Calculations on TaW2Mo in C2/m with PBEsol yield a ΔHf of -0.08 eV/atom.

Calculations on Zn2Cd3In2S8 in F222 with PET-OMAD-S (machine-learned potential) yield a volume of 23.5 Å³ per atom.

Calculations on InGaAl3P5 in R3m, rhombohedral with HISS yield a calculated smallest valence-to-conduction band gap at the same k-point of 2.579 eV.

With HSE06, we obtain for Ca2FeCo3Si2P2 in C2, monoclinic (+2.4% biaxial strain in the (001) plane) a volume of 14.6 Å³ per atom.